Computed values

| Crystal | Space group | Method | Formation energy [eV per atom] | measured |
|---|---|---|---|---|
| o-Mo9Se11 | - | r2SCAN | -0.6 | - |
| monoclinic Ta2V3B2 | C2/m | r2SCAN | -0.5 | - |
| hexagonal CsC8 (cesium graphite) | P6/mmm | r2SCAN | -0.1 | CsC8 (phase not stated): formation enthalpy = -84.5 kJ/mol (from graphite and excess metal) |
| manganese metagermanate ilmenite | - | r2SCAN+U | -2.0 | - |